{"compound": "amorphous InGaZnO4 of low density (5.24 g/cm³)", "system": "O atom (bonded to 2 In and 1 Ga; 3.93 Å from the defect) at an O vacancy (charge 0; the missing O was bonded to 2 Ga and 1 Zn; nearest metals Zn at 1.5 Å, Ga at 1.5 Å, Ga at 2.6 Å, In at 3.3 Å and In at 3.8 Å)", "method": "LAK on r2SCAN geometries", "remark": "such values missed their lab check; a learned potential made the glass; includes a lasting rearrangement of the glass", "¹⁷O C_Q [MHz]": 5.14}
{"compound": "a-In-Zn-O (cation ratio In:Zn = 1:3)", "system": "O atom (bonded to 2 In and 2 Zn; 3.57 Å from the defect) at interstitial H (charge +1; as a hydroxyl; nearest metals Zn at 2.5 Å, In at 2.6 Å, Zn at 2.6 Å, Zn at 2.6 Å and Zn at 2.6 Å)", "method": "LAK on r2SCAN geometries", "remark": "such values missed their lab check; a learned potential made the glass; the sign means little, as η is near 1", "¹⁷O C_Q [MHz]": -1.50}
{"compound": "amorphous Ga₂O₃", "system": "O atom (bonded to 3 Ga; to 4 Ga without the defect; 2.60 Å from the defect) at an O vacancy (charge 0; the missing O was bonded to 3 Ga; nearest metals Ga at 1.7 Å, Ga at 1.9 Å, Ga at 3.1 Å, Ga at 3.2 Å and Ga at 3.7 Å)", "method": "HSE06 on r2SCAN geometries", "remark": "such values missed their lab check; a learned potential made the glass; includes a lasting rearrangement of the glass", "¹⁷O C_Q [MHz]": 6.65}
{"compound": "amorphous In-Ga-Zn-O (In:Ga:Zn = 2:1:1)", "system": "O atom (bonded to 2 In and 1 Ga at 1.81 to 2.13 Å), pristine, quenched model 5", "method": "r2SCAN with semicore states", "remark": "such values missed their lab check; a learned potential made the glass", "¹⁷O C_Q [MHz]": 5.01}
{"compound": "amorphous In-Ga-Zn-O (In:Ga:Zn = 4:2:3)", "system": "O atom (bonded to 2 In and 1 Ga at 1.88 to 2.17 Å), pristine, quenched model 4", "method": "HSE06 on r2SCAN geometries", "remark": "such values missed their lab check; a learned potential made the glass", "¹⁷O C_Q [MHz]": 4.34}
{"compound": "a-Ga-Zn-O (cation ratio Ga:Zn = 5:1)", "system": "O atom (bonded to 2 Ga and 1 Zn at 1.84 to 1.94 Å), pristine, quenched model 2", "method": "HSE06 on r2SCAN geometries", "remark": "such values missed their lab check; a learned potential made the glass", "¹⁷O C_Q [MHz]": 4.34}
{"compound": "amorphous In-Ga-Zn-O (In:Ga:Zn = 2:1:2)", "system": "O atom (bonded to 2 In and 2 Zn; 3.92 Å from the defect) at an O vacancy holding one H (charge -1; as H on metal; the missing O was bonded to 2 Ga and 1 Zn; nearest metals Zn at 1.7 Å, Ga at 1.8 Å, Ga at 2.6 Å, Zn at 2.9 Å and In at 3.2 Å)", "method": "r²SCAN", "remark": "such values missed their lab check; a learned potential made the glass; it may ionize in a larger cell; metals trap two of the electrons, and in HSE06 such forms are almost never as stable as charge +1; includes a lasting rearrangement of the glass", "¹⁷O C_Q [MHz]": 2.32, "electric field gradient asymmetry parameter": 0.75}
{"compound": "a-In-Ga-O (cation ratio In:Ga = 1:1)", "system": "O atom (bonded to 3 In and 1 Ga at 1.88 to 2.40 Å), pristine, quenched model 2", "method": "r2SCAN with semicore states", "remark": "such values missed their lab check; a learned potential made the glass", "¹⁷O C_Q [MHz]": -2.16}
{"compound": "amorphous In-Ga-Zn-O (In:Ga:Zn = 1:3:2)", "system": "O atom (bonded to 3 Ga at 1.85 to 1.92 Å), pristine, quenched model 1", "method": "r²SCAN", "remark": "such values missed their lab check; a learned potential made the glass", "¹⁷O C_Q [MHz]": 5.43, "electric field gradient asymmetry parameter": 0.26}
{"compound": "a-In-Ga-O (cation ratio In:Ga = 3:1)", "system": "O atom (bonded to 3 In and 1 Ga at 2.10 to 2.41 Å), pristine, quenched model 4", "method": "HSE06 on r2SCAN geometries", "remark": "such values missed their lab check; a learned potential made the glass", "¹⁷O C_Q [MHz]": 4.08}
{"compound": "amorphous In-Ga-Zn-O (In:Ga:Zn = 3:1:2)", "system": "O atom (bonded to 3 In at 2.03 to 2.08 Å), pristine, quenched model 3", "method": "r2SCAN with semicore states", "remark": "such values missed their lab check; a learned potential made the glass", "¹⁷O C_Q [MHz]": 4.84}
{"compound": "amorphous In-Ga-Zn-O (In:Ga:Zn = 5:1:3)", "system": "O atom (bonded to 3 In; 2.92 Å from the defect) at an O vacancy holding one H (charge -1; as H on metal; the missing O was bonded to 3 In and 1 Zn; nearest metals In at 1.7 Å, Zn at 2.1 Å, In at 2.5 Å, In at 2.6 Å and In at 3.4 Å)", "method": "HSE06 on r2SCAN geometries", "remark": "such values missed their lab check; a learned potential made the glass; it may ionize in a larger cell; metals trap two of the electrons, and in HSE06 such forms are almost never as stable as charge +1", "¹⁷O C_Q [MHz]": 4.96}